When the Al–La complex (Al<sub>Zr</sub>–La<sub>Zr</sub>) in monoclinic zirconium oxide (charge -1, spin 1/2, about C1 symmetry, nucleus: Zr with 7 O at 2.08 to 2.22 Å, 3.1 Å from the atom with the most spin) is calculated with r2SCAN on HSE06 geometries (remark: this charge is never the stable one), the C<sub>Q</sub>(⁹¹Zr) is -22.0 MHz and the site spin magnetisation (Voronoi-cell integration) is -0.005 electrons.
When the reaction TiCpCl3* → Ti(cyclo[CCHCHCHCH])Cl3* + H* on Al-terminated Al3Ti(110) precovered with 17.1 Al per nm² (A = 1.4 nm²) is calculated with rev-vdW-DF2 (remark: this method missed its lab check on clean surfaces' barriers; the surface itself rearranges; the barrier may be too low, as DFT didn't follow the whole path; DFT didn't follow the whole path), the apparent activation barrier, referenced to the gas-phase reactant is 0.05 eV and the coverage-induced shift of the transition-state energy from its clean-surface value, both relative to the gas phase is -0.03 eV.